K5Ag6TbCu2F32 (P2, monoclinic), U: 5, valence: 3 by r²SCAN+U, with Tb³⁺ and U = 5 eV → position of the highest occupied 4f level (r2SCAN+U) 0.1 eV, energy position of the first unoccupied 4f state from r²SCAN+U 6.2 eV